r²SCAN run on SrCa3Sn2 (Pmc21), (011) surface, ending in Sr over CaSn, from the bulk band edges finished: ionization potential = 2.63 eV
r²SCAN run on Y5Sn3(10-11) slab (#193), outermost layer Y, subsurface Sn finished: tensile surface stress averaged over directions = 0.9 N/m